Simulation summary

Q: What does r²SCAN give for CoPt14Cu [Amm2]?
A: The volume is 14.9 Å^3/atom.

Q: What does r2SCAN+rVV10 give for BaCl4Pu [C2/c, no. 15]?
A: The volume is 28.6 Å^3/atom.

Q: What does r²SCAN give for Ca4Ir2Ru [C2/m, no. 12]?
A: The volume is 22.9 Å^3/atom.

Task: estimate the r²SCAN result for Li2Zn(CO3)2 [R-3].
Answer: volume 9.1 Å^3/atom